Calculated properties

Ta-Nb-Co compound Ta$_3$NbCo$_{12}$ (#187) by OFR2 → electronic density of states near the Fermi level (within about 0.4 eV) 0.987 states/eV per atom
La2InSi2 (P4/mbm), neutral La-on-In antisite, 30-atom cell by HSE06 → electronic density of states near the Fermi level (within about 0.4 eV) 0.391 states/eV per atom
Zr$_3$S$_2$Te$_4$ (#156) by HSE12s → electronic density of states near the Fermi level (within about 0.4 eV) 0.157 states/eV per atom
Ir-Au compound IrAu$_8$ (#139) by r2SCAN+D3(BJ)-ATM+SOC → electronic density of states near the Fermi level (within about 0.4 eV) 0.531 states/eV per atom
AlGa$_2$N$_2$As (#156), Zn$_{\mathrm{Al}}$ defect (3-fold site), 1/6 substitution by PBEsol → electronic density of states near the Fermi level (within about 0.4 eV) 0.110 states/eV per atom
Ni$_2$Nb$_2$GeSi (#99) by SCAN+rVV10 → electronic density of states near the Fermi level (within about 0.4 eV) 0.672 states/eV per atom
CuAl2-type Sn$_2$Fe, Ti$_{\mathrm{Fe}}$ defect, 25% Ti substitution by PBEsol (remark: not the ground state) → electronic density of states near the Fermi level (within about 0.4 eV) 0.654 states/eV per atom, spin polarization near the Fermi level -26.74 %, net magnetic moment of the simulation cell (spin only) 4.041 Bohr magnetons, largest atomic spin magnetic moment 2.134 Bohr magnetons
La-Ni-Au compound La$_3$Ni$_8$Au (#8) by v2-sregTM → electronic density of states near the Fermi level (within about 0.4 eV) 0.662 states/eV per atom